1. diffusion of the pair of substitutional Al and a vacancy on Ta sites along the Σ7 (21-30) twin boundary in WC-type TaN: RPBE (remark: not checked against measurements) Em along [0001] 3.39 eV, Em along [4-510] 5.52 eV
2. tungsten carbide (WC) in P-6m2, Ca diffusion via vacancies, substitutional on the W site, paired with V_W: optB86b-vdW on r2SCAN geometries (remark: not checked against measurements; activation energies built on it missed their lab check) migration barrier within the (001) plane 4.35 eV, upper-bound activation energy for migration in three dimensions 4.42 eV, maximum saddle-point energy of the dopant-moving jumps, with the lowest dopant–vacancy pair as zero 1.00 eV
3. titanium disilicide (TiSi2) in Cmcm, Ni diffusion via vacancies, replacing titanium, paired with a titanium vacancy, with a < c < b: optB86b-vdW on r2SCAN geometries (remark: not checked against measurements; activation energies built on it missed their lab check) Em along [100] 3.61 eV, upper estimate of the hopping barrier for two-dimensional migration within the (010) plane 4.03 eV, upper-bound activation energy for migration in three dimensions 5.69 eV, maximum saddle-point energy of the dopant-moving jumps, with the lowest dopant–vacancy pair as zero 3.65 eV
4. WSi2 in I4/mmm, Nb migration by the vacancy mechanism, on W's site, paired with a vacancy of W: RPBE on r2SCAN geometries (remark: not checked against measurements; a structure wasn't relaxed in its final electronic state; an upper bound; activation energies built on it missed their lab check) migration barrier within the (001) plane 6.50 eV, upper-bound activation energy for migration in three dimensions 9.26 eV, maximum saddle-point energy of the dopant-moving jumps, with the lowest dopant–vacancy pair as zero 5.95 eV
5. diffusion of the pair of substitutional Cl and a vacancy on Al sites along the Σ5 (310)[001] symmetric tilt grain boundary in CsCl-type NiAl: GGA-PBEsol (remark: not checked against measurements; a lower path may exist) Em along [001] 1.40 eV
6. nickel disilicide (NiSi2) in Fm-3m, Co diffusion via vacancies, starting from Co_Si + V_Si, lowest-energy pair with Co moved to the Ni site: r²SCAN (remark: not checked against measurements; an upper bound; activation energies built on it missed their lab check) activation energy for migration in three dimensions 2.23 eV, maximum saddle-point energy of the dopant-moving jumps, with the lowest dopant–vacancy pair as zero 1.81 eV
7. vacancy on the Si sublattice at the Pd-terminated (11-20) surface of Fe2P-type Pd2Si, ideal surface with the energetically preferred termination: r²SCAN (remark: this method missed its lab check on pure metals' adatoms; its lowest form is Pd vacancy plus Pd on Si's site; a lower path may exist; this ideal face wouldn't be stable in equilibrium; the crystal distorts easily, so it may depend on the cell) migration barrier parallel to [001] 0.71 eV, diffusion activation energy Q = E_f + Em along [001], stoichiometric crystal at 300 °C 1.59 eV, energy barrier for migration parallel to [001] from the lowest metastable minimum on the path 0.51 eV, height of the saddle point above the unreconstructed defect for motion along [001] 0.45 eV, diffusion barrier Em perpendicular to [001] 1.25 eV, effective diffusion barrier across [001], formation energy plus migration barrier, stoichiometric crystal at 300 °C 2.13 eV
8. titanium carbide (TiC) in Fm-3m, Be diffusion via vacancies, substitutional on the C site, paired with V_C: RPBE on r2SCAN geometries (remark: not checked against measurements; activation energies built on it missed their lab check) activation energy for migration in three dimensions 2.03 eV, maximum saddle-point energy of the dopant-moving jumps, with the lowest dopant–vacancy pair as zero 1.11 eV
9. IrAl in Pm-3m, Hf diffusion via vacancies, substitutional on the Al site, paired with V_Al: optB86b-vdW on r2SCAN geometries (remark: not checked against measurements; activation energies built on it missed their lab check) activation energy for migration in three dimensions 3.33 eV, maximum saddle-point energy of the dopant-moving jumps, with the lowest dopant–vacancy pair as zero 3.33 eV
10. diffusion of the Ru self-interstitial along the coincidence interface of RuAl(110) with Ti-terminated TiN(111), 13:21 coincidence cell, rotation angle 11.3°, TiN strained by 1.7% and -1.2%: GGA-PBEsol (remark: the same calculation in r2SCAN missed its lab check; an idealized interface) Em along [001] 1.07 eV, Em along [1-10] 1.07 eV, lowest activation energy for migration along the boundary minus that in the bulk 1.00 eV, migration barrier in the easiest direction minus the bulk's, plus the segregation energy -1.03 eV
11. ditantalum nitride (Ta2N) in P-31m, Os diffusion via vacancies, substitutional on the Ta site, paired with V_Ta: optB86b-vdW on r2SCAN geometries (remark: not checked against measurements; activation energies built on it missed their lab check) migration barrier within the (001) plane 3.32 eV, upper-bound activation energy for migration in three dimensions 3.68 eV, maximum saddle-point energy of the dopant-moving jumps, with the lowest dopant–vacancy pair as zero 3.29 eV
12. RuTi in Pm-3m, Ca diffusion via vacancies, substitutional on the Ti site, paired with V_Ti: optB86b-vdW on r2SCAN geometries (remark: not checked against measurements; an upper bound; activation energies built on it missed their lab check) activation energy for migration in three dimensions 2.51 eV, maximum saddle-point energy of the dopant-moving jumps, with the lowest dopant–vacancy pair as zero 1.43 eV